HISS gives H interstitial near the m-HfO2(001)/a-SiO2 interface (d = 4.4 Å from interface 2 into a-SiO2, bonding: 1 O (q = +1), 1 Si (q = -1)) (remark: one site in one model; a metastable level in HSE06; its depth differs with its charge; the same calculation in HSE06 missed its lab check) a thermodynamic transition level ε(+1/0) referenced to the valence band maximum of monoclinic HfO2 of 5.24 eV.